Simulation summary

Compound; Symmetry; Theory; Result
indium manganese oxide (InMnO3); P63/mmc; GGA-PBE; "mass density 6.006 g/cc; mean nearest-neighbour distance 2.004 Å; lattice parameter a 3.424 Å; unit-cell parameter c 11.86 Å; average distance from the Mn site to its 5 nearest neighbors 1.961 Å"
barium strontium zirconium oxide (Ba2SrZr3O9); Pmm2; GGA-PBE; "mass density 5.783 g/cc; mean nearest-neighbour distance 2.249 Å; lattice parameter a 4.208 Å; lattice constant b 12.62 Å; unit-cell parameter c 4.218 Å; average distance from the Zr site to its 5 nearest neighbors 2.099 Å"
iridium nickel silicide (IrNiSi4); R-3m; GGA-PBEsol; "mass density 7.096 g/cc; mean nearest-neighbour distance 2.373 Å; lattice parameter a 3.904 Å; unit-cell parameter c 38.64 Å; average distance from the Ir site to its 8 nearest neighbors 2.437 Å"
RhCo; R-3m; GGA-PBEsol; "mass density 11.07 g/cc; mean nearest-neighbour distance 2.555 Å; lattice parameter a 2.605 Å; unit-cell parameter c 12.39 Å; average distance from the Rh site to its 12 nearest neighbors 2.580 Å"